1. trigonal VHf₃S₄Te₄ (space group P3m1): r2SCAN+rVV10 (remark: doubtful: the cell's symmetry or starting geometry may have kept it from a lower structure) electronic density of states near the Fermi level (within about 0.4 eV) 0.323 states/eV per atom, spin polarization near the Fermi level 38.80 %, largest local magnetic moment (spin contribution) 1.633 μB